YSeO in Cmce by SevenNet-l3i5 (machine-learned potential) → volume 18.4 Å³ per atom
tetragonal Ag2CdSiS4 in I-42m, no. 121 by PET-OMat-S (machine-learned potential) → volume 22.8 Å³ per atom
tetragonal RbAgC2 in P4/mmm, no. 123 by SevenNet-l3i5 (machine-learned potential) → volume 28.0 Å³ per atom
rhombohedral AuScS2 in R-3m, no. 166 by DFT-PBEsol → volume 22.1 Å³ per atom